Simulation summary

At the DFT-PBE level, the (11-20) face of BCLi (P6<sub>3</sub>/mmc, No. 194) (slab thickness = 8.2 Å) shows an ionization energy of 4.58 eV.